First-principles data

| compound | symmetry | case | experiment | functional | result |
|---|---|---|---|---|---|
| BaMgSi | P2₁/m, No. 11 | - | BaMgSi (anti-PbFCl type, P4/nmm): density 3.76 g/cm³ (from cell volume, X-ray) | r²SCAN | density 3.69 g/cm³; energy above competing phases 44 meV/atom; cohesive energy 3.24 eV/atom |
| SiO2 | I-4m2 | - | SiO2 (amorphous, fused silica): density 2.21 g/cm³ (298 K); SiO2 (phase not stated): cohesive energy 6.41 eV per atom | GGA-PBE | density 1.56 g/cm³; energy above competing phases 26 meV/atom; cohesive energy 6.36 eV/atom |
| TmNi3IrB4 | Pmn21 | - | - | GGA-PBE | density 10.25 g/cm³; energy above competing phases 37 meV/atom; states at Fermi level 0.46 per eV per atom |
| LiMgAlH₆ | P2₁, No. 4 | - | - | r²SCAN | density 1.33 g/cm³; energy above competing phases 25 meV/atom; cohesive energy 2.55 eV/atom |
| Lu₂Cr₂O₇ | I4₁/a, No. 88 | - | - | r²SCAN+U | density 7.88 g/cm³; energy above competing phases 29 meV/atom |
| MnIrP | P4/nmm, No. 129 | - | - | r²SCAN | density 10.65 g/cm³; energy above competing phases 169 meV/atom; cohesive energy 5.04 eV/atom; states at Fermi level 0.58 per eV per atom |
| BaZn₂Ge₂ | I4/mmm, No. 139 | - | - | r²SCAN | density 6.36 g/cm³; energy above competing phases -35 meV/atom; states at Fermi level 0.14 per eV per atom |
| thallous chloride (TlCl) | Pm-3m, No. 221 | - | density 7.018 g/cm³ (298 K), cohesive energy 121.7 kcal/mol | r²SCAN+rVV10 | density 7.29 g/cm³; energy above competing phases -215 meV/atom; cohesive energy 3.05 eV/atom |
| GeH₃Br | Cmc2₁, No. 36 | - | - | rev-vdW-DF2 | density 2.96 g/cm³ |
| Zr₂CoAl₃ | R-3m, No. 166 | - | - | r²SCAN | density 5.34 g/cm³; energy above competing phases 15 meV/atom; cohesive energy 5.03 eV/atom; states at Fermi level 0.54 per eV per atom |
| Cs₂LiCrI₆ | P-3m1, No. 164 | - | - | r²SCAN+rVV10 | density 4.73 g/cm³; energy above competing phases -7 meV/atom; cohesive energy 2.84 eV/atom |
| NbSBr | P2₁/m, No. 11 | - | - | r²SCAN+rVV10 | density 5.14 g/cm³; energy above competing phases 66 meV/atom; cohesive energy 4.99 eV/atom; states at Fermi level 0.34 per eV per atom |
| iron diboride (FeB₂) | Pnma, No. 62 | - | - | r²SCAN | density 6.06 g/cm³; energy above competing phases 40 meV/atom; cohesive energy 5.82 eV/atom |
| Sr₂Mn₂PdSb₄ | P4mm, No. 99 | - | - | r²SCAN | density 6.19 g/cm³; cohesive energy 3.44 eV/atom; states at Fermi level 0.34 per eV per atom |
| lithium tetrafluoroaurate (LiAuF₄) | C2/m, No. 12 | - | - | r²SCAN | density 6.05 g/cm³; cohesive energy 3.30 eV/atom |
| CsRaF₃ | R3c, No. 161 | - | - | r²SCAN+rVV10 | density 5.41 g/cm³; energy above competing phases 84 meV/atom; cohesive energy 4.57 eV/atom |
| (S4)(AsF6)2 | P-1 | - | - | r²SCAN+D4 | density 3.21 g/cm³; energy above competing phases -4 meV/atom |
| As₂P₂Te | P2₁2₁2₁, No. 19 | without spin polarization | - | r²SCAN | density 3.92 g/cm³; cohesive energy 2.86 eV/atom |
| CsLuHf₂O₆ | P-3m1, No. 164 | - | - | r²SCAN+rVV10 | density 9.27 g/cm³; energy above competing phases 121 meV/atom; cohesive energy 7.02 eV/atom |
| Ni₃PdS₄ | P4₂/m, No. 84 | - | - | GGA-PBE | density 5.52 g/cm³; cohesive energy 4.14 eV/atom; states at Fermi level 0.11 per eV per atom |
| monoclinic cupric fluoride | - | - | density 4.85 g/cm³, cohesive energy 3.55 eV per atom (heats of formation) | r²SCAN | density 4.90 g/cm³; energy above competing phases -197 meV/atom; cohesive energy 3.72 eV/atom |
| Mn₂TiRuO₆ | P-1, No. 2 | - | - | r²SCAN+U | density 5.41 g/cm³; states at Fermi level 0.071 per eV per atom |
| K₃ErO₃ | C2/m, No. 12 | - | - | r²SCAN | density 3.75 g/cm³; energy above competing phases 101 meV/atom |
| CaC₂O₅ | Fdd2, No. 43 | - | - | r²SCAN | density 2.66 g/cm³; energy above competing phases 83 meV/atom; cohesive energy 5.89 eV/atom |
| SrCo₃O₆ | C2/m, No. 12 | - | - | r²SCAN | density 5.07 g/cm³; energy above competing phases -30 meV/atom; cohesive energy 5.04 eV/atom; states at Fermi level 0.22 per eV per atom |
| LiEuP | P6₃/mmc, No. 194 | - | - | r²SCAN | density 5.10 g/cm³; energy above competing phases -40 meV/atom; cohesive energy 3.55 eV/atom; states at Fermi level 0.20 per eV per atom |
| LuPaO₄ | I4₁/amd, No. 141 | - | - | r²SCAN | density 10.33 g/cm³ |
| InPaF6 | P-6 | - | - | r²SCAN | density 5.09 g/cm³; energy above competing phases 90 meV/atom; cohesive energy 5.21 eV/atom |
| Ca₂EuB₆ | P6/mmm, No. 191 | - | - | r²SCAN | density 4.41 g/cm³; energy above competing phases 231 meV/atom; cohesive energy 5.03 eV/atom; states at Fermi level 0.45 per eV per atom |
| FePO4 | I-43d | - | FePO4 (α, trigonal, P3121): density 3.02 g/cm³ | r²SCAN+U | density 2.52 g/cm³; energy above competing phases 35 meV/atom |
| Li₂ZnO₂ | P-3m1, No. 164 | - | - | r²SCAN | density 4.30 g/cm³; energy above competing phases 58 meV/atom; cohesive energy 3.87 eV/atom |
| Ge₂H₂O₃ | Fd-3m, No. 227 | - | - | r²SCAN+rVV10 | density 3.91 g/cm³; energy above competing phases 159 meV/atom; cohesive energy 4.16 eV/atom |